crystal  case  method  remark  thermochemical threshold energy at 0 K [eV]
dissociative electron attachment to gas-phase MoO$_2$ClBr yielding MoO$_2$Br⁻ + Cl  -  PBE0-D3(BJ)//ωB97X-D3(BJ)  not checked against measurements; a ground state's spin is unsure  1.66
gas-phase dissociative electron attachment e⁻ + AsH2(OMe) → AsH2⁻ + OCH3  -  B2GP-PLYP-D3(BJ)//ωB97X-D3(BJ)  not checked against measurements  1.70
AlF$_3$⁻ formation from gaseous AlF$_3$(CO) by electron-induced dipolar dissociation with loss of CO⁺  -  PBE0-D3(BJ)//ωB97X-D3(BJ)  not checked against measurements  13.56
gas-phase ion-pair formation e⁻ + Si(CH2SiMe3)(OMe)3 → Si(OMe)3⁻ + CH2SiMe3⁺ (rearranged) + e⁻  -  PBE0-D3(BJ)//ωB97X-D3(BJ)  not checked against measurements  9.15
dissociative (e,2e) reaction of gas-phase InHI leading to neutral InI and the H⁺ ion  -  CCSD(T)//ωB97X-D3(BJ)  not checked against measurements  14.42
the gas-phase dissociative electron attachment e⁻ + ZnHEt → ZnH⁻ + C2H5  -  B2GP-PLYP-D3(BJ)//ωB97X-D3(BJ)  not checked against measurements  2.09
dissociative (e,2e) reaction of gas-phase AsHBr$_2$ leading to neutral AsHBr and the Br⁺ ion  -  B2GP-PLYP-D3(BJ)//ωB97X-D3(BJ)  not checked against measurements  14.23
gas-phase dissociative electron attachment e⁻ + AlMeBr → AlMe + Br⁻  -  PBE0-D3(BJ)//ωB97X-D3(BJ)  not checked against measurements  -0.17
the gas-phase dissociative electron attachment e⁻ + PHBr → PH⁻ + Br  -  r²SCAN-D4//ωB97X-D3(BJ)  not checked against measurements  1.85
gas-phase electron-impact dissociative ionization e + FeOCl$_2$ → FeCl$_2$⁺ + O + 2e  -  CCSD(T)//ωB97X-D3(BJ)  not checked against measurements; some of this molecule's thresholds have a large triples correction  12.52
the gas-phase ion-pair formation e⁻ + HfCl3(NMe2) → HfCl3⁺ + NMe2⁻ + e⁻  -  PBE0-D3(BJ)//ωB97X-D3(BJ)  not checked against measurements  11.45
dissociative (e,2e) reaction of gas-phase MoO$_2$H$_2$ leading to neutral Mo(O)H$_2$ and the O⁺ ion  -  B2GP-PLYP-D3(BJ)//ωB97X-D3(BJ)  not checked against measurements  20.46
dissociative electron ionisation of isolated Pt(C$_2$H$_4$)(CO)$_2$ (products: Pt(CO)$_2$, C$_2$H$_4$⁺, 2 e⁻)  -  r²SCAN-D4//ωB97X-D3(BJ)  not checked against measurements  11.43
gas-phase dissociative ionization e⁻ + GaMe2(OEt) → GaMe(OEt) + CH3⁺ + 2 e⁻  -  CCSD(T)//ωB97X-D3(BJ)  not checked against measurements  13.05
gas-phase dissociative electron attachment e⁻ + NEtMe → NEt⁻ + CH3  parent molecule: ethylmethylaminyl radical  ωB97M-V//ωB97X-D3(BJ)  not checked against measurements  2.93
dissociative (e,2e) reaction of gas-phase RuHF$_3$ leading to neutral RuHF$_2$ and the F⁺ ion  -  PBE0-D3(BJ)//ωB97X-D3(BJ)  not checked against measurements; a ground state's spin is unsure  20.46
dissociative (e,2e) reaction of gas-phase Si$_2$H$_3$ leading to neutral SiHSiH and the H⁺ ion  parent molecule: disilenyl radical  r²SCAN-D4//ωB97X-D3(BJ)  not checked against measurements  15.87
the gas-phase dissociative ionization e⁻ + MoF2(NH2) → MoF2⁺ + NH2 + 2 e⁻  -  CCSD(T)//ωB97X-D3(BJ)  not checked against measurements  12.61
the gas-phase dissociative electron attachment e⁻ + PF3 → PF2 + F⁻  -  CCSD(T)//ωB97X-D3(BJ)  not checked against measurements  2.30
gas-phase dissociative ionization e⁻ + c-C4H7F → C4H6F⁺ (SMILES F[C]1CCC1) + H + 2 e⁻  parent molecule: fluorocyclobutane  B2GP-PLYP-D3(BJ)//ωB97X-D3(BJ)  this method's mean absolute error is over its lab check's limit  11.19
gas-phase ion-pair formation e⁻ + Ta(NtBu)H → TaH⁻ + NtBu⁺ (rearranged) + e⁻  -  B2GP-PLYP-D3(BJ)//ωB97X-D3(BJ)  not checked against measurements; a ground state's spin is unsure; lacks the spin-orbit correction  11.74
gas-phase EI fragmentation SiH(OSiH$_3$) + e⁻ → [SiH$_3$O]⁺ (rearrangement ion) + SiH + 2e⁻  -  r²SCAN-D4//ωB97X-D3(BJ)  not checked against measurements  11.43
gas-phase dissociative electron attachment e⁻ + GaH2(OtBu) → GaH2 + OtBu⁻  -  r²SCAN-D4//ωB97X-D3(BJ)  not checked against measurements  2.17
dissociative attachment process e + SiFClBr → Cl⁻ + SiFBr in the gas phase  -  PBE0-D3(BJ)//ωB97X-D3(BJ)  not checked against measurements  -0.59